First-principles data

Compound, Symmetry, Case, Method, Remark, Result, measured
CaInClBr2, Cmcm, "(110) surface, 12.2 Å film", HSE06, -, VBM depth below vacuum 6.41 eV, -
Mn3Fe3Ni4, P4/mmm, "(110) facet, 3.5 Å thick film", MEAM (force field), -, surface formation energy 1.91 J/m², -
α-quartz SiO2, P3221, -, r2SCAN, -, compression modulus 38 GPa, bulk modulus = 37 GPa (α-quartz)
Ba3AsPO2Se6, P3m1, -, MACE-MPA-0 (machine-learned potential), doubtful: the cell and its end members may not have kept one structure, alloy formation enthalpy from the P-3m1 parent compounds Ba3P2O2Se6 and Ba3As2O2Se6 0.660 meV per atom, -
TaSn2, P6222, "(11-20) facet, 8.9 Å thick film", PBEsol, -, electron work function 4.21 eV, -
CsAu2P, Cmcm, "(010) facet, 14.4 Å thick film", PBEsol, -, VBM depth below vacuum 3.34 eV, -
K2NaRhH6, P-3m1, "neutral K vacancy, 30-atom cell", Hartree-Fock, -, net magnetic moment of the simulation cell (spin only) 1 Bohr magnetons; maximum spin magnetic moment on a single atom 0.083 Bohr magnetons, -
LiCaGaN2, P21/c, "(010) surface, 10.3 Å film", r2SCAN, -, VBM depth below vacuum 4.01 eV, -
MoFe2B4, Immm, "(001) facet, 18.8 Å thick film", PBEsol, -, nearest-neighbor distance averaged over all atoms 1.937 angstrom; geometric slab thickness excluding atomic radii 17.09 angstrom; shortest interatomic contact 1.778 angstrom, -
Ga5AlAs2Sb4, Cm, "neutral Ga antisite on the As site (next to 4 Ga), 36 atoms per supercell", r2SCAN, -, "avg. 1NN radial relaxation around the defect (+ outward, − inward) -0.047 angstrom; maximum change in position of a host atom 0.074 angstrom", -
Ta2Nb2MoP5, P-6m2, -, N12, -, density of electronic states g(E) within roughly 0.4 eV on either side of the Fermi level 0.317 states/eV per atom, -
Ta2AuAl, P4mm, -, HSE06, doubtful: it includes the strain energy of another functional's geometry, formation enthalpy -0.20 eV per atom, -